| Compound | Functional | Formation energy per atom [eV per atom] | expt. |
|---|---|---|---|
| gamma′-AlCu₃ | r²SCAN | -0.20 | AlCu3 (phase not stated): formation enthalpy -16.8 kcal/mol (298 K) |